DFT results

Calculations on VZrN2 [#123] with v2-sregTM yield a near-Fermi-level density of states (DOS, window half-width ≈ 0.4 eV) of 0.526 states/eV per atom, a spin polarization ratio near the Fermi energy of 47.48 % and a maximum atom-resolved spin moment of 1.644 μB.
Calculations on Hf3AlN [Cmcm] with AM05 yield a near-Fermi-level density of states (DOS, window half-width ≈ 0.4 eV) of 0.516 states/eV per atom.